Simulation summary

We ran HSE12s on Sc2IrAl (Fm-3m) and found that its DOS within ~0.4 eV of EF is 0.279 states/eV per atom.